Crystal	Symmetry	Method	Result
Bi3CuTi2	P-4m2	r2SCAN	resistivity–mean free path product along the worst axis 56.6 ×10⁻¹⁶ Ω m²; charge-current spin polarization P_j -10 %
Rh3MnSr2As4	P-4m2	r2SCAN	resistivity–mean free path product along the worst axis 62.9 ×10⁻¹⁶ Ω m²
Au2Cu5Pd	I4/mmm	r2SCAN	resistivity–mean free path product along the worst axis 11.5 ×10⁻¹⁶ Ω m²
InCo2Ti2	Immm	r2SCAN	resistivity–mean free path product along the worst axis 29.9 ×10⁻¹⁶ Ω m²
Ta3Mo4	R-3m	r2SCAN	resistivity–mean free path product along the worst axis 11.6 ×10⁻¹⁶ Ω m²
Ni6NbTe2	I4mm	r2SCAN	resistivity–mean free path product along the worst axis 40.8 ×10⁻¹⁶ Ω m²
Mg3YLa4	P4/mmm	r2SCAN	resistivity–mean free path product along the worst axis 156 ×10⁻¹⁶ Ω m²
NiCoB2	Amm2	r2SCAN	resistivity–mean free path product along the worst axis 19.6 ×10⁻¹⁶ Ω m²
Fe2Rh9Pd	P4/mmm	r2SCAN	resistivity–mean free path product along the worst axis 13.9 ×10⁻¹⁶ Ω m²
EuAuIn	Pnma	r2SCAN	resistivity–mean free path product along the worst axis 34.3 ×10⁻¹⁶ Ω m²
TiZrCSe	P-3m1	r2SCAN	resistivity–mean free path product along the worst axis 61.6 ×10⁻¹⁶ Ω m²
Al3RhZr2	R-3m	r2SCAN	resistivity–mean free path product along the worst axis 17.8 ×10⁻¹⁶ Ω m²